r2SCAN run on Ni substituting for Ru at the Σ3 (112)[1-10] symmetric tilt grain boundary in CsCl-type RuAl, most stable site, one solute atom per 0.87 nm² (remark: the host has moments that may be an artifact) finished: smallest Ni-Al spacing around the Ni solute = 2.52 Å, smallest Ni-Ru spacing around the Ni solute = 2.59 Å, Bader charge of solute Ni = -0.90 e, Voronoi volume of the Ni solute = 13.3 Å^3